DFT results

At the vdW-DF-cx level, InNbO2Cl2 (space group No. 38) shows a crystallographic density Dx of 4.05 g cm⁻³ and a decomposition energy (negative if stable) of 86 meV/atom.

At the r2SCAN level, MgCuAs (space group Pnma) shows a crystallographic density Dx of 5.56 g cm⁻³, a decomposition energy (negative if stable) of 15 meV/atom and a cohesive energy of 3.26 eV per atom.

At the HSE06 level, CaInTeI2 (space group P-3m1) shows a theoretical Eg^dir of 1.71 eV.

According to r2SCAN, Li3VS4 (space group No. 121) has an optical permittivity ε_opt of 4.62, a wavenumber of the lowest optical phonon at the Γ point of 90 cm⁻¹ and a top of the phonon spectrum at Γ with the LO–TO correction applied of 515 cm⁻¹.

According to HSE06, In(CN2)F (space group No. 47) (remark: without LO-TO splitting) has a top zone-centre optical mode of 2126 cm⁻¹.

At the r2SCAN+D4 level, LiBiTe2 (space group Pmn21) shows an atomic volume of 33 A^3/atom.

According to PBE, Sc2AuGe (space group No. 225) has an enthalpy of formation of -0.7 eV per atom.

According to a learned potential, at 300 K with vibrations, on a structure that the potential relaxed and DFT didn't, Sm2ZnGe2 (space group No. 127) has a V(300 K) from an ML potential including phonons of 22.29 A^3/atom.

According to r2SCAN+rVV10, Rb2SiF6 (space group Fm-3m) has an atomic volume of 16 A^3/atom.

Experimentally, Cu3N (Pm-3m) has an optical gap of 1.92 eV (anti-ReO3, UV-vis absorption). According to r2SCAN's bands with HSE06's correction to the gap (with spin-orbit coupling), anti-ReO3 Cu3N has a theoretical Eg^SOC of 0.79 eV.

According to r2SCAN, Y4Pb2SnSi (space group No. 38) has an atomic volume of 27 A^3/atom.

According to HSE06, H2O2 (space group No. 92) has an optical permittivity ε_opt of 2.05, a wavenumber of the lowest optical phonon at the Γ point of 70 cm⁻¹ and a top of the phonon spectrum at Γ with the LO–TO correction applied of 3480 cm⁻¹.

At the r2SCAN+rVV10 level, SnGeSe2 (space group Pmc21) shows a magnetization M of 0.0 μB per atom.

At the r2SCAN level, Li3Pd4Cu3 (space group No. 187) shows a crystallographic density Dx of 8.00 g cm⁻³, a decomposition energy (negative if stable) of 51 meV/atom, a cohesive energy of 3.52 eV per atom and a total DOS at the Fermi energy of 0.34 per eV per atom.

At the r2SCAN level, PrZr3F15 (space group No. 160) shows an enthalpy of formation of -4.1 eV per atom.

According to r2SCAN+rVV10, SnICl (space group Pnma) has an ω_max(Γ) without LO-TO splitting of 223 cm⁻¹, a wavenumber of the most intense Raman band of 90 cm⁻¹, a Raman efficiency of the most intense line above 50 cm⁻¹ of 2280.7 10⁻⁹ per cm and steradian, a total Raman dS/dΩ (non-LO modes with ω > 50 cm⁻¹) of 7840.5 10⁻⁹ per cm and steradian and an area fraction of the most intense Raman band among all bands above 50 cm⁻¹ (excluding longitudinal modes) of 29 %.

At the r2SCAN level, AlGe3Si6 (space group No. 44) shows an atomic volume of 21 A^3/atom.

At the rev-vdW-DF2 level, GaBr3Cl6 (space group No. 155) shows a magnetization M of 0.0 μB per atom.

According to r2SCAN+rVV10, BaBeAlI7 (space group No. 4) has an atomic volume of 43 A^3/atom.

At the r2SCAN level, BaNb3O7 (space group No. 119) shows an enthalpy of formation of -2.9 eV per atom.

According to r2SCAN, K2Ta2WO9 (space group No. 156) has a theoretical bandgap of 2.2 eV.

According to a calculation of effective masses (r2SCAN on HSE06's structure, without spin-orbit coupling), Sr2TaO3N (space group No. 71) has an average hole effective mass of 0.40 m₀, a conduction-band density of states effective mass of 1.03 m₀, a minimum directional electron effective mass of 0.16 m₀, a CB to CB+1 separation ΔE at the CBM k-point of 1.16 eV, a hole DOS mass of 1.10 m₀ and a mh* along the lightest direction of 0.15 m₀.

According to r2SCAN, ZnAl2 (space group No. 71) has a crystallographic density Dx of 4.23 g cm⁻³, a cohesive energy of 2.84 eV per atom and a total DOS at the Fermi energy of 0.357 per eV per atom.

According to phonons alone in r2SCAN, at 300 K, Li2CuSi2 (space group I41/amd) has a r2SCAN electron mean free path at 300 K of 15.2 nm.

According to r2SCAN, the (010) surface of Sn6As2P3S (space group Cmmm) has a surface energy per unit area of 0.4 J/m2.

At the r2SCAN, of the electrons alone, at long wavelengths level, InHfNbN4 (space group No. 46) shows an optical refractive index of 2.920 and a birefringence of 0.156.

According to r2SCAN, of the electrons alone, at long wavelengths, Ca4GeN4 (space group No. 14) has an optical refractive index of 2.341 and a birefringence of 0.078.

At the r2SCAN level, InF3 (space group Imma) (remark: without LO-TO splitting) shows a top zone-centre optical mode of 618 cm⁻¹.

According to r2SCAN+rVV10, MoO3 (space group No. 159) has a pressure dependence of the mean index of refraction d⟨n⟩/dP of 22.59 10⁻³ per GPa, a highest photoelastic stress coefficient of 90.02 per TPa, a maximum acousto-optic figure of merit M2 for longitudinal waves of 287.09 10⁻¹⁵ s³/kg and a largest Brillouin scattering figure of merit n⁷p²/ρv of 1297 10⁻⁹ m² s/kg.

According to derived from perturbation theory for the dielectric response (r2SCAN), LiI3·2H2O (space group P1) has an in-plane optical anisotropy Δn of 0.404.

According to r2SCAN, CaMnZnP2 (space group No. 11) has a magnetization M of 0.0 μB per atom.

When K2SO3 (P-3m1) is measured, the formation enthalpy is -1.929 eV/atom (hexagonal). According to r2SCAN, K2SO3 (space group No. 164) has an enthalpy of formation of -1.9 eV per atom.